Within HSEsol+SOC, a sheet of Zr2Pt3Se10 [C2/m] (1 layer) is found to have a calculated smallest direct gap of 1.205 eV.

Within HSE, a (11-20)-oriented SrCa2Te3 surface [P-3m1, trigonal] (13.6 Å thick) is found to have a calculated smallest direct gap of 2.357 eV.

Within GGA-PBEsol, the (110) surface of ZnSiSb2 [I-42d] (10.7 Å film) is found to have a calculated smallest direct gap of 0.626 eV.

The (100) surface of LaTl5S4 [C2/m] (16.6 Å film) was studied in HISS, where its calculated smallest direct gap equals 1.970 eV.

Na2TiO3 [C2/c, monoclinic] was studied in HSE, where its calculated smallest direct gap equals 5.558 eV.

Within HSEsol, a (0 1 0)-oriented K2AuAgO4 surface [Amm2, orthorhombic] (10.7 Å thick) is found to have a calculated smallest direct gap of 2.201 eV.

Within HSE, a (1 0 0)-oriented Cu2InAlS4 surface [I-42m, tetragonal] (5.4 Å thick) is found to have a calculated smallest direct gap of 2.309 eV.

Within N12-SX, the (010) surface of Mg2ZnO3 [Cmmm] (6.4 Å film) is found to have a calculated smallest direct gap of 4.483 eV.

Within HSE, the (110) surface of Sr3PbTe4 [P4/mmm] (13.1 Å film) is found to have a calculated smallest direct gap of 2.258 eV.

Within HSE06+D3(BJ), a 2D sheet of AuGaTe2 [Ibam, orthorhombic] (1 layer thick) is found to have a calculated smallest direct gap of 1.931 eV and a hole mass (harmonic mean over directions) of 0.268 m_e.

SrSn2Se3 [P-3m1, trigonal] was studied in WC, where its calculated smallest direct gap equals 0.284 eV.

Within HSE, Cd2ZnTe3 [C2, monoclinic] is found to have a calculated smallest direct gap of 1.650 eV.

Within r²SCAN, a (1 0 0)-oriented In4PAs3 surface [Pmn21, orthorhombic] (4.3 Å thick) is found to have a calculated smallest direct gap of 1.974 eV.

a (11-20)-oriented NaLiBe2As2 surface [P-3m1, trigonal] (7.6 Å thick) was studied in r²SCAN, where its calculated smallest direct gap equals 1.736 eV.

A 2D sheet of SrBiSe2F [P4/nmm, tetragonal] (2 layers thick) was studied in MS-PBEl, where its calculated smallest direct gap equals 0.415 eV.

Within HSE, the (11-20) surface of RbMgSbBr6 [P312] (7.1 Å film) is found to have a calculated smallest direct gap of 4.206 eV.

a (1 0 0)-oriented MgCu2SiSe4 surface [I-42m, tetragonal] (8.5 Å thick) was studied in GAM (remark: doubtful: the cells may differ in a second way, such as a distortion that only some of them made, so their differences needn't come from the stated change), where its calculated smallest direct gap equals 1.017 eV.

Within HSE, a (0 1 0) slab of BaZnO2 (barium zincate) [Pna21, orthorhombic] (11.0 Å thick) is found to have a calculated smallest direct gap of 3.533 eV.

Within HSE06+D3, a 2D sheet of HfZrSSe3 [Cm, monoclinic] (2 layers thick) is found to have a calculated smallest direct gap of 1.302 eV.

a (0 0 1)-oriented IrInO4 surface [P2/c, monoclinic] (7.9 Å thick) was studied in HSE (remark: doubtful), where its calculated smallest direct gap equals 0.480 eV.

Al4PAs2Sb [I-42m, tetragonal] was studied in r²SCAN, where its calculated smallest direct gap equals 1.535 eV.

Within DFT-LDA, Zn5S2SeTe2 [Cm, monoclinic] is found to have a calculated smallest direct gap of 0.927 eV.

Within HSE, Hg2Zn2S3Se [Cm] is found to have a calculated smallest direct gap of 1.374 eV.

Within HISS, Pb3SSeTe [C2/m, monoclinic] is found to have a calculated smallest direct gap of 0.886 eV.

Within HISS, HgZnSeTe [P3m1, trigonal] is found to have a calculated smallest direct gap of 0.419 eV.

AcSCl [F-43m, cubic] was studied in TASK, where its calculated smallest direct gap equals 5.488 eV.

NaCuC2 [P4/mmm] was studied in HSE, where its calculated smallest direct gap equals 2.305 eV and its hole mass (harmonic mean over directions) equals 1.573 m_e.

A (1 0 0) slab of LiInS2 (lithium indium sulfide) [Pna21, orthorhombic] (13.8 Å thick) was studied in HSE, where its calculated smallest direct gap equals 2.794 eV. In the lab, bulk LiInS2 (Pna21) shows a band gap of 3.57 eV (298 K).

The (010) surface of Pb3SnSe4 [C2/m] (8.6 Å film) was studied in HISS+SOC, where its calculated smallest direct gap equals 1.273 eV.

Within r²SCAN, a 2D sheet of NaTaBr6 [C2/m, monoclinic] (1 layer thick) is found to have a calculated smallest direct gap of 2.323 eV.

Within HSE, a (1 0 0)-oriented Cs2TiBr5I surface [I4mm, tetragonal] (15.3 Å thick) is found to have a calculated smallest direct gap of 2.442 eV.

A (0 1 0) slab of GaTaO4 (gallium tantalate) [Pbcn, orthorhombic] (11.6 Å thick) was studied in HSE, where its calculated smallest direct gap equals 4.896 eV.